First-principles data

SG4 run on BaAuSn (P-6m2), (11-20) surface, 4.9 Å film (remark: doubtful: it includes the strain energy of another functional's geometry) finished: surface energy = 0.69 J/m²